DFT results

Within HSE06-D3(BJ)//r2SCAN+rVV10, Mo(CO)6 adsorbed on a full inhibitor layer of octylphosphonic acid (bound by OctPO3H2 → OctPO3H2*; 4.5 per nm²), less one molecule per cell, on amorphous Al$_{2}$O$_{3}$ surface with an OH density of 7.2 nm⁻² (1.11 nm² supercell) (remark: not checked against measurements; one patch of a glass that a learned potential made; the reference layer relaxed to a lower form; the slab has a lower form) is found to have an E$_{ads}$ of the molecule (negative = bound) of -0.62 eV.
The initial uptake of RuO4 with no inhibitor on Si(100)-(2×1), with one NH2 and one H on each dimer, and every NH2 on the same side of the row versus amorphous SiO2 with 4.1 OH per nm² (precursor partial pressure 10 Pa) was studied in transition-state theory on rev-vdW-DF2//r2SCAN+rVV10 (no better than guessing on published processes) (remark: this method missed its lab check on sticking probabilities; first steps on ideal surfaces, not a film's selectivity; one patch of a glass that a learned potential made; the limits are for a further step that takes 1 s or no time; the slab has a lower form; this approach missed its lab check on selectivity), where its lower end of the range for log10 of the nitrided Si over SiO$_{2}$ uptake rate ratio at 150 °C equals 12.2, its lower end of the range for log10 of the nitrided Si over SiO$_{2}$ uptake rate ratio at 250 °C equals 10.7, its lower end of the range for log10 of the nitrided Si over SiO$_{2}$ uptake rate ratio at 350 °C equals 9.6, its upper limit of log10(R$_{nitrided}$ Si/R_SiO$_{2}$) at 150 °C equals 24.7, its upper limit of log10(R$_{nitrided}$ Si/R_SiO$_{2}$) at 250 °C equals 23.1 and its upper limit of log10(R$_{nitrided}$ Si/R_SiO$_{2}$) at 350 °C equals 21.9.